Calculated properties

Q: What does r2SCAN give for β-CsSiH<sub>3</sub>?
A: The formation energy is -0.21 eV/atom.